First-principles data

DFT-HSE06 gives In-site Ni in bixbyite In2O3 (space group Ia-3, cubic) (charge -1, spin 1, on the In site with 6 O at a mean 2.18 Å, about S6 symmetry, nucleus: In with 6 O at 2.17 to 2.19 Å, 5.08 Å from the atom with the most spin, mean of 6 alike) a NQCC of ¹¹⁵In of 152 MHz, an EFG asymmetry (V_xx − V_yy)/V_zz of 0.01 and a Voronoi spin population of the atom of 0.000 electrons.
DFT-HSE06 gives Si on Ga's site next to a vacancy of Ga in InGaZnO4 (space group P2/m) (Ga and Zn ordered in rows, charge -1, spin 1/2, about C1 symmetry, nucleus: In with 6 O at 2.09 to 2.29 Å, 4.83 Å from the atom with the most spin) (remark: this charge is never the stable one) a NQCC of ¹¹⁵In of 221 MHz, an EFG asymmetry (V_xx − V_yy)/V_zz of 0.62 and a Voronoi spin population of the atom of 0.000 electrons.